First-principles data

antipolar orthorhombic (Pbca) Hf0.5Zr0.5O2 with Ba on 3.12% of the cation sites and W on 3.12% of the cation sites, stress-free, one quasi-random Hf15Zr15BaWO64 cell
functional: r²SCAN+rVV10
effective coordination number (ECN) of W: 6.5
mean bond length around W: 1.979 angstrom
effective coordination number (ECN) of O: 3.3
mean bond length around O: 2.132 angstrom

hydroxylated w-ZnO(10-10), 3.0 OH_t + 3.0 OH_b + 3.0 H2O per nm², Zr atom (in C6H18N3Zr; bonded to 3 N, and to 2 O of the surface) of the adsorbed product of the step O-H* + Zr(NMe2)4 → O-Zr(NMe2)3* + HNMe2, coverage 0.75 per nm²
functional: r²SCAN ΔSCF on r²SCAN+rVV10 geometries
remark: not checked against measurements; the product may have lower forms; less sure for a transition metal in a compound
core-level binding-energy shift of Zr 3d5/2 with respect to Zr bonded to 4 N in Zr(NMe2)4 vapor: -0.15 eV
initial-state part of the Zr 3d5/2 shift (relative to Zr bonded to 4 N in gaseous Zr(NMe2)4): 0.53 eV
final-state (screening) part of the Zr 3d5/2 shift (relative to Zr bonded to 4 N in gaseous Zr(NMe2)4): -0.68 eV

oxygen interstitial close to the amorphous HfO2/amorphous InGaZnO4 interface, 3.8 Å into the amorphous HfO2 from interface 1, bonded to 3 Hf at charge +2, bonded to 1 Ga + 2 Hf + 1 In at charge -2
functional: HSE06
remark: one site in one model; a metastable level; the defect moves or rebonds away from this site; not converged with the cell's size; this method missed its lab check; includes rebonding
total mass-weighted displacement, +2/+1: 16.4 amu^½ Å

cobalt metal (Co) (Fm-3m, cubic), free-standing [111] nanowire (d = 0.83 nm), 31 atoms per repeat
functional: RPBE on rescaled PBEsol geometries
remark: not checked against measurements
energy per atom relative to the bulk crystal at 0 K: 0.768 eV per atom
effective surface energy γ_eff at 0 K (excess energy per nominal area): 2.33 J/m2

adsorbate-free (-111) face of monoclinic-phase HfO2, band of the Hf-Cl stretch of Cl bonded to Hf (one mode per cell) at the reacting site after the step MoCl5 → MoCl4* + Cl*, 1.3 nm² cell
functional: rev-vdW-DF2
remark: such values missed their lab check in r2SCAN+rVV10; the product may have lower forms; less sure, as it couples to atoms that were held
vibrational frequency in the harmonic approximation: 320 cm⁻¹

amorphous In-Ga-Zn oxide (In:Ga:Zn = 2:3:1), Ga atom (bonded to 4 O at 1.82 to 1.87 Å), defect-free, quenched sample 4
functional: r²SCAN with semicore states
remark: such values missed their lab check; a learned potential made the glass
C_Q(⁷¹Ga): 17.7 MHz

zinc-blende Si0.5Ge0.5, rhenium atom occupying a silicon lattice site, an ordered alloy, charge +1, spin 1, about Td symmetry
functional: r²SCAN on HSE06 geometries
summed spin population Σρ(Ge): -0.04 electrons
summed spin population Σρ(Re): 1.74 electrons
summed spin population Σρ(Si): 0.29 electrons

bare Ta(110), Cl atom (in Cl3Ta; bonded to Ta) of reacted TaCl5 (split into Cl3Ta (on Ta) and 2 × Cl (on Ta)), coverage 0.81 per nm²
functional: r²SCAN+rVV10
remark: other products may be lower
Cl-Ta bond distance: 2.30 angstrom
perpendicular height above the outermost heavy atom of the adsorbate-free substrate: 3.8 angstrom

Al/Ru-terminated RuAl(110) with H at the transition state for inward diffusion, 1.3 H atoms/nm², between its most stable site up to 2.15 Å deep and that 2.15 to 4.3 Å deep
functional: rev-vdW-DF2
signed vertical distance of H above the clean slab's top atoms: -2.93 angstrom
shortest d(H–Ru): 1.70 angstrom
shortest d(H–Al): 1.77 angstrom
Bader effective charge of H: -0.54 e

H interstitial near the amorphous SiO2/monolayer MoS2 interface, 7.7 Å into the amorphous SiO2 from interface 2, bonded to 1 O at charge +1, bonded to 1 Si at charge -1
functional: HSE06+D3(BJ)
remark: one site in one model; this method missed its lab check
effective correlation energy U_eff at charge state 0: -1.32 eV

wurtzite GaN (P63mc), Mg on Ga's site next to P on N's site, charge 0, spin 1/2, about C3v symmetry, nucleus: Mg with 3 N at 1.99 Å and 1 P at 2.49 Å, part of the defect, 2.49 Å from the atom with the most spin
functional: DD-PBE0 on HSE06 geometries
remark: the isotropic part lacks core polarization
A_iso(²⁵Mg): 6.10 MHz
axial component b of the ²⁵Mg hyperfine tensor (A∥ = A_iso + 2b): -1.66 MHz

non-crystalline Ga2O3, O atom (bonded to 3 Ga at 1.82 to 1.96 Å), defect-free, quenched sample 6
functional: r²SCAN with semicore states
remark: such values missed their lab check; a learned potential made the glass
¹⁷O QCC (C_Q): 4.61 MHz

amorphous oxide with a metal composition of In:Ga:Zn = 1:4:1, O atom (bonded to 1 In and 2 Ga; 2.72 Å from the defect) at an O vacancy holding two H (charge 0; as two H on metals; the missing O was bonded to 3 Ga and 1 Zn; nearest metals Ga at 1.7 Å, Ga at 2.0 Å, Ga at 2.4 Å, Zn at 2.7 Å and Ga at 3.5 Å)
functional: r²SCAN
remark: such values missed their lab check; a learned potential made the glass
¹⁷O QCC (C_Q): 5.62 MHz
EFG asymmetry parameter η: 0.10

initially unpassivated aluminum (100) surface with bromine adsorbed to an areal density of 0.8 atoms/nm², 1.27 nm² cell
functional: rev-vdW-DF2//r²SCAN+rVV10
remark: r2SCAN+rVV10 missed its lab check on level shifts
work function (WF): 4.50 eV
work function change upon surface modification: 0.06 eV

initially bare (110) surface of rutile SnO2 after exchanging 1.6 oxygen atoms per square nanometer for 2 fluorine atoms apiece, reaction O(surface) + F2(g) → 2 F(surface) + 1/2 O2(g), 1.29 nm² cell
functional: HSE06//r²SCAN+rVV10
remark: not checked against measurements; sensitive to the slab's thickness
mean reaction energy between zero coverage and this coverage: -5.16 eV

oxygen interstitial close to the amorphous HfO2/amorphous InGaZn4O7 interface, 1.6 Å into the amorphous HfO2 from interface 2, bonded to 1 O at charge +2, bonded to 1 Hf + 1 In + 2 Zn at charge -2
functional: HISS
remark: one site in one model; its depth differs with its charge; the same calculation in HSE06 missed its lab check
(+2/+1) charge transition level above the VBM of amorphous InGaZn4O7: 1.27 eV

amorphous oxide with a metal composition of In:Ga:Zn = 3:1:1, O atom (bonded to 2 In and 1 Ga; to 1 In and 1 Ga without the defect; 3.63 Å from the defect) at an O vacancy (charge 0; the missing O was bonded to 4 In; nearest metals In at 1.8 Å, In at 1.9 Å, In at 2.3 Å, In at 2.8 Å and Zn at 3.8 Å)
functional: HSE06 on r²SCAN geometries
remark: such values missed their lab check; a learned potential made the glass; the structure isn't a minimum in HSE06; includes a lasting rearrangement of the glass
¹⁷O QCC (C_Q): 5.31 MHz

elementary step HCHO* → CH2* + O* on EtCp-covered Ir(111) (1.9 EtCp nm⁻²), 1.61 nm² cell
functional: r²SCAN+rVV10//rev-vdW-DF2
remark: not checked against measurements; an adsorbed state may be short-lived
reaction energy with each species adsorbed separately: -0.19 eV

(101) surface of α-cristobalite SiO2 with a single-silanol density of 4.9 nm⁻², O atom (in C4H10AlO3; bonded to O and C) of the adsorbed product of the step O-AlEt2* + O3 → O-AlEt(OOOEt)* (earlier: AlEt3 monomer binds at O-H and loses Et as C2H6), coverage 0.61 per nm²
functional: PBEsol ΔSCF on r²SCAN+rVV10 geometries
remark: its lab check passed, but had no case like this; the product may have lower forms
BE(O 1s) relative to E_vac of the surface prior to adsorption (single-line experimental calibration): 538.78 eV
ΔEB(O 1s) relative to the substrate line: 0.84 eV

titanium trialuminide (TiAl3) (I4/mmm, tetragonal), cadmium atom occupying a titanium lattice site
functional: r²SCAN
remark: not checked against measurements
solution energy of Cd relative to bulk Cd and bulk Ti: 2.94 eV

the reaction SiH4* → SiH3* + H* on Co/Si-terminated CoSi(100) precovered with 3.4 CH2CHCH2 per nm², 1.17 nm² cell
functional: optB88-vdW//rev-vdW-DF2
remark: the same calculation in rev-vdW-DF2 missed its lab check on clean surfaces' barriers; the layer rearranges into a higher form than its reference, and a lower one may exist; it may split as it lands
forward barrier Ea,fwd, referenced to the adsorbed reactant: 0.17 eV

I loss from SiI3N(C(CH3)(NCH(CH3)2))(CH(CH3)2)* to give SiI2N(C(CH3)(NCH(CH3)2))(CH(CH3)2)* + I* on CoSi2(110) (Co/Si-terminated)
functional: harmonic transition-state theory on rev-vdW-DF2
remark: this method missed its lab check on barriers; further bonds break past the saddle
base-10 logarithm of the per-site reverse rate constant in s⁻¹ at 300 °C and unit coverages: -6.1
log10 of the reaction probability per gas-surface collision at 300 °C: -1.1

S in place of Al at the NiAl(110)/AlN(000-1) (wurtzite, N-terminated) coincidence interface, substituting on the most compressed Al site, one solute atom per 0.93 nm², matched at 8:11 surface cells, rotated by 12.4°, AlN strained by 3.7% and -2.7%
functional: r²SCAN
remark: not checked against measurements; an idealized interface, with no sites tried inside the AlN
segregation energy E_seg (zero: solute substituting in bulk NiAl, negative: bound): -2.28 eV

the reaction Al(N(CH3)2)I* → Al(N(CH3)2)* + I* on Al/Cu-terminated θ-CuAl2(101)
functional: harmonic transition-state theory on rev-vdW-DF2
remark: this method missed its lab check on barriers; the surface itself rearranges
log₁₀ of the forward rate constant kf (s⁻¹) at 200 °C: 9.1
log₁₀ of the forward rate constant kf (s⁻¹) at 300 °C: 9.7
log₁₀ of the forward rate constant kf (s⁻¹) at 400 °C: 10.1
base-10 logarithm of the per-site reverse rate constant in s⁻¹ at 300 °C and unit coverages: 9.5